Computed values

SrHfO3 perovskite (2 Gd_Sr + 1 Sr vacancy per 8 f.u.), most favorable arrangement found, cell and ions relaxed, space group Pm, pseudo-cubic axes with a ≤ b ≤ c, monodomain fixed-strain response at 0 K by DFT-LDA (remark: not checked against measurements) => differential permittivity along a averaged over fields from −1 to +1 MV/cm 25.4, electric-field-induced polarisation at 1 MV/cm along the stiffer of the ±a directions 2.15 μC/cm², energy stored per unit volume at 1 MV/cm along a, in the less easily polarised sense 1.07 J/cm³, ΔP_a at E = 1 MV/cm (softer polarity) 2.17 μC/cm², a-axis stored energy density U at 1 MV/cm for the softer polarity 1.09 J/cm³